LiMgGeSi2N5 (100) (space group P2_1, no. 4) / r2SCAN / E_surf: 1.54 J m⁻²
Hf3ZrB4 (space group Pmm2) / r2SCAN / ρ_calc: 10.64 g cm⁻³ / energy relative to competing phases: 44 meV atom⁻¹ / cohesive energy: 6.98 eV per atom / D(EF): 0.48 per eV per atom